DFT results

monoclinic HfO2 (P2_1/c), Nb_{Hf}-Sn_{Hf} associate, most favourable atomic arrangement for each defect charge | hybrid DFT (HSE06) (remark: the supercell may bias an open shell's anisotropy; its two charges lie on unlike sites or axes; not checked against measurements) | (+1/0) charge transition level above the VBM at -1.5% hydrostatic volume change 3.818 eV | (+1/0) charge transition level above the VBM at +1.5% hydrostatic volume change 3.761 eV | defect level E(+1/0) − Ev, (001) biaxial strain of -2% 3.979 eV | defect level E(+1/0) − Ev, (001) biaxial strain of +2% 3.650 eV | (+1/0) charge transition level above the VBM at -1% strain under uniaxial stress along [100] 3.827 eV | (+1/0) charge transition level above the VBM at +1% strain under uniaxial stress along [100] 3.728 eV